Calculated properties

* thermal ALD of Rh on Rh(211) from Rh(CH2CHCH2)3, then NH3, doses: 10 Pa for 2 s then 100 Pa for 10 s, with 5 s purges: a mean-field microkinetic model on optB88-vdW//rev-vdW-DF2 (worse than guessing on published processes) (remark: this model missed its lab check; every site acts as a step edge in the model; the precursor already loosens a ligand as it lands; the model has no sink for the precursor's carbon, so any that stays limits growth) ALD window lower temperature limit, 50–400 °C scan 350 °C
* thermal Ir ALD process (precursor: (1,3-cyclohexadiene)(methylcyclopentadienyl)iridium(I), reactants: O2 then CH3OH, substrate: Ir(111)), doses: 10 Pa for 2 s then 100 Pa for 10 s then 100 Pa for 10 s, with 5 s purges, chd: 1,3-cyclohexadiene: a mean-field microkinetic model on r2SCAN+rVV10//rev-vdW-DF2 (worse than guessing on published processes) (remark: this model missed its lab check; the model has no sink for the precursor's carbon, so any that stays limits growth) ALD window lower temperature limit, 50–400 °C scan 250 °C
* thermal ALD of Mo on Mo(321) from MoH2Cp2, then H2O, doses: 10 Pa for 2 s then 100 Pa for 10 s, with 5 s purges: a mean-field microkinetic model on RPBE//rev-vdW-DF2 (worse than guessing on published processes) (remark: this model missed its lab check; every site acts as a step edge in the model; the precursor already loosens a ligand as it lands; the model has no sink for the precursor's carbon, so any that stays limits growth; saturation is unsure, as dense layers rebuild the surface) ALD window lower temperature limit, 50–400 °C scan 400 °C
* thermal ALD of RhAl on Al/Rh-terminated RhAl(110) from RhCp(CO)2, then AlI3, then H2, doses: 10 Pa for 2 s then 100 Pa for 10 s then 100 Pa for 10 s, with 5 s purges: a mean-field microkinetic model on RPBE//rev-vdW-DF2 (worse than guessing on published processes) (remark: this model missed its lab check; the model has no sink for the precursor's carbon, so any that stays limits growth) ALD window lower temperature limit, 50–400 °C scan 275 °C
* thermal ALD of Ru on Ru(0001) from Ru(acac)2(CO)2, then HI, then H2, doses: 10 Pa for 2 s then 100 Pa for 10 s then 100 Pa for 10 s, with 5 s purges, acac: acetylacetonate: a mean-field microkinetic model on r2SCAN+rVV10//rev-vdW-DF2 (worse than guessing on published processes) (remark: this model missed its lab check; the model has no sink for the precursor's carbon, so any that stays limits growth) ALD window lower temperature limit, 50–400 °C scan 300 °C
* ABC-type thermal ALD of TiSi2 (A = TiI4, B = SiH4, C = H2) on the Si-terminated C54-TiSi2(111) surface, doses: 10 Pa for 2 s then 100 Pa for 10 s then 100 Pa for 10 s, with 5 s purges: a mean-field microkinetic model on optB88-vdW//rev-vdW-DF2 (worse than guessing on published processes) (remark: this model missed its lab check; some by-products' volatility is assumed; saturation is unsure, as dense layers rebuild the surface) ALD window lower temperature limit, 50–400 °C scan 250 °C, top of the ALD temperature window over a 50 to 400 °C sweep 400 °C
* thermal ALD of RhSi on Si-terminated MnP-type RhSi(011) (axes b < a < c) from RhCp(CO)2, then SiH4, then H2, doses: 10 Pa for 2 s then 100 Pa for 10 s then 100 Pa for 10 s, with 5 s purges: a mean-field microkinetic model on optB88-vdW//rev-vdW-DF2 (worse than guessing on published processes) (remark: this model missed its lab check; the model has no sink for the precursor's carbon, so any that stays limits growth) ALD window lower temperature limit, 50–400 °C scan 325 °C
* thermal ALD of WSi2 on Si-terminated tetragonal WSi2(112) from WF6, then SiH4, then H2, doses: 10 Pa for 2 s then 100 Pa for 10 s then 100 Pa for 10 s, with 5 s purges: a mean-field microkinetic model on rev-vdW-DF2 (worse than guessing on published processes) (remark: this model missed its lab check; some by-products' volatility is assumed; saturation is unsure, as dense layers rebuild the surface; rests on which adsorbates are assumed to crowd each other; a dose's limit may be the assumed depth at some temperatures) ALD window lower temperature limit, 50–400 °C scan 325 °C, top of the ALD temperature window over a 50 to 400 °C sweep 400 °C
* thermal ALD cycle NiCl2 → purge → SiH4 → purge for NiSi2 on the Si-terminated (111) surface of NiSi2, doses: 10 Pa for 2 s then 100 Pa for 10 s, with 5 s purges: a mean-field microkinetic model on r2SCAN+rVV10//rev-vdW-DF2 (worse than guessing on published processes) (remark: this model missed its lab check; growth from the precursor alone may be false; some by-products' volatility is assumed; saturation is unsure, as dense layers rebuild the surface; a dose's limit may be the assumed depth at some temperatures) ALD window lower temperature limit, 50–400 °C scan 400 °C, top of the ALD temperature window over a 50 to 400 °C sweep 400 °C
* thermal ALD of IrAl on Al/Ir-terminated IrAl(110) from Ir(CH2CHCH2)(CO)3, then AlI3, then H2, doses: 10 Pa for 2 s then 100 Pa for 10 s then 100 Pa for 10 s, with 5 s purges: a mean-field microkinetic model on optB88-vdW//rev-vdW-DF2 (worse than guessing on published processes) (remark: this model missed its lab check; growth from the precursor alone may be false; the model has no sink for the precursor's carbon, so any that stays limits growth) ALD window lower temperature limit, 50–400 °C scan 125 °C
* thermal ALD recipe for PtSi (pulse order: PtF6, SiH3N(CH3)2) on PtSi(011) with Si surface termination (b < a < c cell), doses: 10 Pa for 2 s then 100 Pa for 10 s, with 5 s purges: a mean-field microkinetic model on rev-vdW-DF2 (worse than guessing on published processes) (remark: this model missed its lab check; some by-products' volatility is assumed; saturation is unsure, as dense layers rebuild the surface; rests on which adsorbates are assumed to crowd each other; the precursor may go on decomposing, so the real window may end far lower; the film may be impure; by-products leave only because the model's crowding weakens their binding; a dose's limit may be the assumed depth at some temperatures; near this end, the outcome rests on a by-product's vapour pressure, which is very unsure) ALD window lower temperature limit, 50–400 °C scan 125 °C
* thermal ALD of RuSi on Ru/Si-terminated CsCl-type RuSi(110) from RuCp2, then SiHCl3, then H2, doses: 10 Pa for 2 s then 100 Pa for 10 s then 100 Pa for 10 s, with 5 s purges: a mean-field microkinetic model on rev-vdW-DF2 (worse than guessing on published processes) (remark: this model missed its lab check; growth from the precursor alone may be false; the model has no sink for the precursor's carbon, so any that stays limits growth; some by-products' volatility is assumed; the precursor may go on decomposing, so the real window may end far lower; the film may be impure; the window has gaps; a dose's limit may be the assumed depth at some temperatures) ALD window lower temperature limit, 50–400 °C scan 300 °C